Computed values

hybrid DFT (HSE06) run on AuVTi2 [P42/mmc, No. 131] finished: electronic DOS in a window of about ±0.2 eV centered on the Fermi energy = 0.579 states/eV per atom, G_VRH = 99.23 GPa, aggregate Young's modulus Y (VRH) = 249.3 GPa, second-order elastic constant C11 = 314.3 GPa, second-order elastic constant C12 = 83.87 GPa, second-order elastic constant C13 = 95.02 GPa
r²SCAN+rVV10 run on C6H4S4 [P21/c, No. 14], at 1.5 GPa (remark: doubtful) finished: electron effective mass = 1.17 m0
r²SCAN+D3(BJ) run on BaAt2 [P-3m1, No. 164] finished: formation enthalpy = -2.03 eV atom⁻¹
HSE06@PBE run on KNaTa2O6 [Amm2], at 10 GPa finished: calculated lowest direct bandgap = 4.321 eV